Computed values

Formula  Case  Theory  Remark  Average length of the stretching bonds [angstrom]
α-cristobalite SiO2(101) with a single-silanol density of 4.9 nm⁻²  band of the O-H stretch of OH bonded to Hf (one mode per cell) at the reacting site after the step Hf-O-H* + GaMe3 → Hf-O-GaMe2* + CH4 (earlier: HfCl4 binds at O-H and loses Cl as HCl, then H2O replaces the grafted group's Cl with OH, releasing HCl (three times)), cell area 1.6 nm²  PBEsol  the product may have lower forms  0.969